First-principles data

Formula; System; Theory; Lowest harmonic wavenumber [cm-1]
gaseous Ru(C5H4Me)2; from the solid, SG P21/c, 4 formula units in the primitive cell, packing transferred from the Fe analogue (hypothetical); rev-vdW-DF2; 25
gaseous Os(tfac)2(CO)2; from the crystal with space group P-1, 2 formula units per primitive cell, hypothetical packing copied from the Ru analogue, an ordered model of a disordered crystal; rev-vdW-DF2; 18